formula & space group & case & theory & remark & E_vac − E_CBM [eV] & measured \\
\hline
CdMgS2(11-20) & R3m, #160 & 8.1 Å thick layer & r2SCAN+D3(BJ)-ATM & - & 3.63 & - \\
BiCuCa(10-10) & P63mc, #186 & 11.9 Å thick layer & HSE06 & doubtful & 3.76 & - \\
AuSr2Sb(1 1 0) & Fm-3m, #225 & 5.5 Å thick layer & HSE06 & - & 2.53 & - \\
MgTe & R-3m & sheet, 3 layers & LDA & - & 3.54 & - \\
Y2SSe2(0 1 0) & Immm, #71 & 5.6 Å thick layer & HSE06 & - & 3.66 & - \\
HfGeN2O(0 1 0) & Cc, #9 & 9.3 Å thick layer & HSE03 & doubtful: the cells may differ in a second way, such as a distortion that only some of them made, so their differences needn't come from the stated change & 2.54 & - \\
CuAuRb2Te2 & - & (100) thin film, approximately 8 Å thick, indexed in the unit cell of the ordered structure & HSE06 & - & 1.93 & - \\
Al2BP2As(1 0 0) & I-4m2, #119 & 3.6 Å thick layer & HSE06 & - & 3.19 & - \\
SnMg3Se4(1 0 0) & I-42m, #121 & 12.3 Å thick layer & r2SCAN+D3(BJ) & - & 5.18 & - \\
CdS(0 1 0) & Pmmn, #59 & 19.1 Å thick layer & r2SCAN & - & 4.35 & CdS (P63mc): electron affinity = 4.5 eV (n-type) \\
AlInSe2(0 1 0) & Cc, #9 & 4.3 Å thick layer & LDA & - & 3.60 & - \\
Hg2CdSe2Te(1 0 0) & Cmc21, #36 & 13.2 Å thick layer & HISS & - & 4.39 & - \\
Hf3S3Se2Te & R3, #146 & atomically thin sheet, 2-layer & LDA+SOC & - & 5.20 & - \\
VFrTe2(0 0 1) & C2/c, #15 & 11.3 Å thick layer & HSE06 & doubtful & 3.65 & - \\
GaCaI3(1 1 0) & C2/m, #12 & 6.5 Å thick layer & r2SCAN & - & 2.80 & - \\
CoPTe(0 0 1) & P213, #198 & 8.6 Å thick layer & PBEsol & - & 4.68 & - \\
Al5P4Sb & Cm & (010) surface, 4.0 Å film & HSE12s & - & 3.57 & - \\
PdSmKO3(1 0 0) & C2/m, #12 & 6.3 Å thick layer & HSE12 & - & 1.36 & - \\
VBiO4(0 1 0) & Pbcn, #60 & 17.8 Å thick layer & LDA & - & 5.18 & - \\
LaAuAsH & P3m1 & (11-20) surface, 13.0 Å film & sX-LDA & - & 4.13 & - \\
alpha-YSF(1 0 0) & P4/nmm, #129 & 3.7 Å thick layer & r2SCAN & - & 3.13 & - \\
CrAlSe3 & Cmc21 & sheet, 2 layers & r2SCAN+rVV10 & - & 5.13 & - \\
Na2CsF3(0 1 0) & Immm, #71 & 4.6 Å thick layer & WC & - & 1.04 & - \\
GaIn3PSb3(0 1 0) & Cm, #8 & 8.8 Å thick layer & PBEsol & - & 3.92 & - \\
Zn2CdMg2Se5(1 0 0) & I-4m2, #119 & 4.1 Å thick layer & r2SCAN+D4 & - & 3.28 & - \\
Cr2O3 & - & (010) thin film, about 8 Å thick, with aluminum in place of the outermost chromium & HSE06 & - & 3.14 & - \\
Ga6PAs5(1 0 0) & C2, #5 & 17.9 Å thick layer & r2SCAN+SOC & - & 3.99 & - \\
HgCd2Te3(1 0 0) & Imm2, #44 & 9.2 Å thick layer & PBEsol & - & 4.02 & - \\
ZrNa2TeO6(11-20) & R-3, #148 & 5.5 Å thick layer & OFR2 & - & 3.16 & - \\
InBiS3(0 0 1) & Pnma, #62 & 6.5 Å thick layer & SG4 & - & 3.83 & - \\
CdPb4S3Se2(11-20) & R3m, #160 & 6.2 Å thick layer & PBEsol & doubtful: the cell's symmetry or starting geometry may have kept it from a lower structure & 4.17 & - \\
AcHO2(1 0 0) & P21/m, #11 & 13.0 Å thick layer & PBEsol & - & 1.53 & - \\